Calculated properties

Calculations on an In atom (neighbours O at 2.10, 2.14, 2.16, 2.18 and 2.18 Å; nearest metal Ga at 3.36 Å; 3.1 Å from the defect) at interstitial H (charge 0; as H on metal; nearest metals In at 2.3 Å, Ga at 3.1 Å, In at 3.1 Å, Zn at 3.2 Å and In at 3.2 Å) in amorphous InGaZnO4 of low density (5.24 g/cm³) with HSE06 on r2SCAN geometries (remark: a learned potential made the glass; this form is never the stable one in HSE06) yield a net s spin on the atom (in its PAW sphere) of -0.001 electrons, a net p spin on the atom (in its PAW sphere) of -0.001 electrons and a net d spin on the atom (in its PAW sphere) of 0.000 electrons.